Q: What does DFT (r2SCAN) give for a (010)-oriented surface of mullite-type Al5O6(BO3) (outermost layer Al, subsurface half a layer of O, B, half a layer of O and 2 Al)?
A: The surface energy per unit area is 1.2 J/m2.